According to r²SCAN, CmCO (C2/m) has an electron density of states mass of 1.2 m_e, an effective density of conduction states at 300 K of 3.3e+19 per cm³, a distance to the next conduction band of its spin of 0.95 eV, a hole mass of 3.8 m_e, a hole density of states mass of 6.8 m_e and an effective density of valence states at 300 K of 4.4e+20 per cm³. At the r²SCAN level, Ti₆Co₇ (R3̄m) shows a mean Bader charge (Ti) of 0.99 e and a mean Bader charge (Co) of -0.85 e. According to r²SCAN, TiTa2P (Cmcm) has an electrons per atom (filled shells, Ti 3d) of 2.9, a band centre from the Fermi level (filled shells, Ti 3d) of -1.59 eV, an electrons per atom (filled shells, Ta 5d) of 4.2, a band centre from the Fermi level (filled shells, Ta 5d) of -2.36 eV, an electrons per atom (filled shells, P 3p) of 3.6 and a band centre from the Fermi level (filled shells, P 3p) of -5.04 eV. According to r²SCAN, CaPdVO5 (P-1) has a mean Bader charge (Ca) of 1.65 e, a mean Bader charge (Pd) of 1.31 e, a mean Bader charge (V) of 2.24 e and a mean Bader charge (O) of -1.04 e. At the r²SCAN level, MnCu4Ga (Cmmm) shows a magnetisation of 0.60 T and a spin polarisation at Fermi level of 4 %. At the r²SCAN+rVV10 level, CsSrBiBr₆ (P312) shows a hole mass (in the ab plane) of 10 m_e and a hole mass (along c) of 9.4 m_e. At the r²SCAN+rVV10 level, La₅BiSb₄ (Immm) shows a formation energy of -1.48 eV/atom. At the r²SCAN level, Pt₃GeBi₂ (Cmcm) shows a formation energy of -0.31 eV/atom. At the r²SCAN level, Mg₃RhAg₂In₃ (P6̄2m) shows a volume of 19.4 Å³/atom. At the r²SCAN level, RhAs2O6 (C2/m) shows an electrons per atom (filled shells, O 2p) of 4.8 and a band centre from the valence band top (filled shells, O 2p) of -5.25 eV. According to r²SCAN, Ca₈RhAg₂ (C2/m) has an interband ε2 (0.5 eV) of 64, an interband ε2 (0.75 eV) of 38, an interband ε2 (1 eV) of 26, an interband ε2 (1.25 eV) of 17, an interband ε2 (1.5 eV) of 12 and an interband ε2 (2 eV) of 6.5. At the r²SCAN level, Nb2Rh9Zn (P4/mmm) shows a field gradient Vzz (Nb) of -0.42 ×10²¹ V/m², a field gradient's asymmetry (Nb) of 0.00, a quadrupole coupling size (Nb) of 3.25 MHz, a highest NQR line (Nb) of 0.542 MHz, a field gradient Vzz (Zn) of 1.23 ×10²¹ V/m² and a field gradient's asymmetry (Zn) of 0.00. According to r²SCAN, Mg₈RuPd₂ (Immm) has a mean Bader charge (Mg) of 1.45 e, a mean Bader charge (Ru) of -4.86 e and a mean Bader charge (Pd) of -3.37 e. At the r²SCAN level, Sc₄SnGeC (Cmcm) shows a plasma frequency of 1.07 eV, a rms Fermi velocity of 3.48 ×10⁵ m/s, a resistivity times mean free path of 163 ×10⁻¹⁶ Ω m², a lowest plasma frequency of 0.93 eV, a highest plasma frequency of 1.29 eV and a resistivity times mean free path along best axis of 128 ×10⁻¹⁶ Ω m². According to r²SCAN+rVV10, Rb₂K₃BaBr₆ (C2/m) has a nearest neighbours (K–Br) of 3.26 Å, a nearest neighbours (Ba–Br) of 3.29 Å and a nearest neighbours (Rb–Br) of 3.40 Å. According to r²SCAN, Mg₁₄AlSb (P6̄m2) has an electrons per atom (filled shells, Al 3p) of 3.5, a band centre from the Fermi level (filled shells, Al 3p) of -2.65 eV, an electrons per atom (filled shells, Sb 5s) of 1.9, a band centre from the Fermi level (filled shells, Sb 5s) of -9.78 eV, an electrons per atom (filled shells, Sb 5p) of 4.7 and a band centre from the Fermi level (filled shells, Sb 5p) of -3.46 eV.